Calculated properties

DFT (r2SCAN) run on AlIr₃Pr₂ (R3̄m) (remark: 4f moments left out) finished: net magnetization = 0.00 μB per atom